{"compound": "R-3m CuCrO2(1-102) on P4/nmm SrHCl(001)", "method": "r2SCAN+rVV10", "work per unit area to separate the interface into two free surfaces [J/m2]": 0.454, "shortest distance across the interface [Å]": 2.61, "interface dipole potential [eV]": 0.348}
{"compound": "F-43m GaAs(111)A on Fddd RuGa2(001), fit 2", "method": "r2SCAN+rVV10 with HSE06 band edges", "Ev(GaAs) - Ev(RuGa2) [eV]": -0.450, "Ec(GaAs) - Ec(RuGa2) [eV]": 0.266}
{"compound": "MoTe2 monolayer/VSe2 interface", "method": "r2SCAN+rVV10 with HSE06 band edges", "remark": "this method failed a lab check: a barrier's change between two contacts, against spectra", "Schottky barrier to the conduction band [eV]": 1.19, "Schottky barrier to the valence band [eV]": 0.189}
{"compound": "cubic Cu3NbSe4(110) deposited on cubic La2Hf2O7(110)", "method": "r2SCAN+rVV10 with HSE06 band edges", "Ev(Cu3NbSe4) - Ev(La2Hf2O7) [eV]": 2.59, "Ec(Cu3NbSe4) - Ec(La2Hf2O7) [eV]": -1.16}
{"compound": "tetragonal Ta2Ni(211) on a cubic CoSi2(111) substrate", "method": "r2SCAN+rVV10", "work per unit area to separate the interface into two free surfaces [J/m2]": 4.67, "shortest distance across the interface [Å]": 2.35, "work function difference (Ta2Ni minus CoSi2) [eV]": -0.959}
{"compound": "tetragonal SnO(001) deposited on tetragonal ZnGeP2(100)", "method": "r2SCAN+rVV10 with HSE06 band edges", "Ev(SnO) - Ev(ZnGeP2) [eV]": 0.109, "Ec(SnO) - Ec(ZnGeP2) [eV]": -1.52}
{"compound": "trigonal Sb2Te(0001) on a paraelectric BaAl2O4(0001) substrate", "method": "r2SCAN+rVV10", "remark": "this method failed a lab check: work of separation", "work per unit area to separate the interface into two free surfaces [J/m2]": 0.421}
{"compound": "Mg-doped Al at 500 K", "method": "DFT (r2SCAN)", "free energy of grain boundary segregation [eV]": -0.328, "minimum segregation energy [eV]": -0.421, "solute relaxation volume [Å3]": 5.55}
{"compound": "tetragonal AgYTe2(100) on a monoclinic ZrO2(111) substrate", "method": "r2SCAN+rVV10", "work per unit area to separate the interface into two free surfaces [J/m2]": 0.625, "shortest distance across the interface [Å]": 2.11, "interface dipole potential [eV]": 1.28}
{"compound": "Fm-3m LaS(100) on Fm-3m TiC(100)", "method": "r2SCAN+rVV10", "work per unit area to separate the interface into two free surfaces [J/m2]": 1.45, "shortest distance across the interface [Å]": 2.63, "work function difference (LaS minus TiC) [eV]": -2.51}
{"compound": "tetragonal Ag2BaGeS4(100) on a cubic GaAs(111)B substrate", "method": "r2SCAN+rVV10", "work per unit area to separate the interface into two free surfaces [J/m2]": 0.524, "shortest distance across the interface [Å]": 2.32, "interface dipole potential [eV]": 0.279}
{"compound": "hexagonal MoSe2(0001) deposited on trigonal Ge2Sb2Te5(0001)", "method": "r2SCAN+rVV10 with HSE06 band edges", "Ev(MoSe2) - Ev(Ge2Sb2Te5) [eV]": -0.528, "Ec(MoSe2) - Ec(Ge2Sb2Te5) [eV]": 0.540}
{"compound": "orthorhombic Si2N2O(010) deposited on rhombohedral B(10-11)", "method": "r2SCAN+rVV10 with HSE06 band edges", "Ev(Si2N2O) - Ev(B) [eV]": -3.11, "Ec(Si2N2O) - Ec(B) [eV]": 1.49}
{"compound": "rutile IrO2(100) on a tetragonal TiAl3(112) substrate", "method": "r2SCAN+rVV10", "work per unit area to separate the interface into two free surfaces [J/m2]": 4.74, "shortest distance across the interface [Å]": 1.76, "work function difference (IrO2 minus TiAl3) [eV]": 1.89}
{"compound": "cubic Ca(100)/monoclinic Y2SiO5(11-1) interface", "method": "r2SCAN+rVV10 with HSE06 band edges", "remark": "this method failed a lab check: a barrier's change between two metals on one substrate", "Schottky barrier to the conduction band [eV]": 1.17, "Schottky barrier to the valence band [eV]": 5.39}
{"compound": "In0.25Al0.1875Ga0.5625As–Ga0.375Al0.625As heterointerface, pseudomorphic on GaAs(001)", "method": "HSE06 with spin–orbit coupling", "Ec(Al0.625Ga0.375As) - Ec(In0.25Al0.1875Ga0.5625As) [eV]": 0.343, "Ev(In0.25Al0.1875Ga0.5625As) - Ev(Al0.625Ga0.375As) [eV]": 0.348, "calculated energy gap of In0.25Al0.1875Ga0.5625As [eV]": 1.26, "calculated energy gap of Ga0.375Al0.625As [eV]": 1.95}